r2SCAN predicts that LaNbO4 (I41/amd) has an elastic constant (C11) of 199 GPa, an elastic constant (C12) of 48.9 GPa, an elastic constant (C13) of 76.2 GPa, an elastic constant (C33) of 253 GPa, an elastic constant (C44) of 31.7 GPa and an elastic constant (C66) of 9.8 GPa.
r2SCAN gives Sc4Sb2PS (No. 10) an elastic constant (C11) of 145 GPa, an elastic constant (C12) of 42.5 GPa, an elastic constant (C13) of 59.7 GPa, an elastic constant (C22) of 145 GPa, an elastic constant (C23) of 60.4 GPa and an elastic constant (C33) of 143 GPa.
r2SCAN predicts that La5MgAg4 (No. 123) has an elastic constant (C11) of 65.5 GPa, an elastic constant (C12) of 44.1 GPa, an elastic constant (C13) of 42.3 GPa, an elastic constant (C33) of 55.0 GPa, an elastic constant (C44) of 23.6 GPa and an elastic constant (C66) of 26.3 GPa.
r2SCAN gives Mg2Zn3Ga (Cm) an elastic constant (C11) of 98.4 GPa, an elastic constant (C12) of 37.7 GPa, an elastic constant (C13) of 58.3 GPa, an elastic constant (C22) of 150 GPa, an elastic constant (C23) of 35.7 GPa and an elastic constant (C33) of 97.0 GPa.
r2SCAN predicts that spinel MgSc2Se4 (Fd-3m) has an elastic constant (C11) of 82.4 GPa, an elastic constant (C12) of 53.0 GPa and an elastic constant (C44) of 32.2 GPa.
r2SCAN gives CaHfWO6 (No. 163) an elastic constant (C11) of 267 GPa, an elastic constant (C12) of 134 GPa, an elastic constant (C13) of 59.3 GPa, an elastic constant (C33) of 106 GPa, an elastic constant (C44) of 45.5 GPa and an elastic constant (C15) of 11.8 GPa.
r²SCAN+rVV10 gives NbMoSe4 (No. 187) an elastic constant (C11) of 168 GPa, an elastic constant (C12) of 52.5 GPa, an elastic constant (C13) of 14.9 GPa, an elastic constant (C33) of 39.6 GPa and an elastic constant (C44) of 11.3 GPa.
r2SCAN predicts that MoRh5Zn4 (No. 123) has an elastic constant (C11) of 304 GPa, an elastic constant (C12) of 148 GPa, an elastic constant (C13) of 191 GPa, an elastic constant (C33) of 250 GPa, an elastic constant (C44) of 131 GPa and an elastic constant (C66) of 110 GPa.
r²SCAN+U predicts that La3VO6 (No. 36) has an elastic constant (C44) of 40.4 GPa, an elastic constant (C55) of 37.2 GPa and an elastic constant (C66) of 34.7 GPa.
r²SCAN+rVV10 predicts that C16H20Gd2O20S2 (P-1) has an elastic constant (C44) of 16.1 GPa, an elastic constant (C55) of 7.5 GPa, an elastic constant (C66) of 15.8 GPa, an elastic constant (C14) of 4.2 GPa, an elastic constant (C15) of 2.8 GPa and an elastic constant (C16) of -1.5 GPa.
r2SCAN predicts that MgTiPdIn (No. 99) has an elastic constant (C11) of 134 GPa, an elastic constant (C12) of 63.7 GPa, an elastic constant (C13) of 69.2 GPa, an elastic constant (C33) of 109 GPa, an elastic constant (C44) of 53.3 GPa and an elastic constant (C66) of 45.6 GPa.
r2SCAN gives MgHfPd4Zn2 (P4/mmm) an elastic constant (C11) of 233 GPa, an elastic constant (C12) of 69.7 GPa, an elastic constant (C13) of 128 GPa, an elastic constant (C33) of 188 GPa, an elastic constant (C44) of 58.2 GPa and an elastic constant (C66) of 2.4 GPa.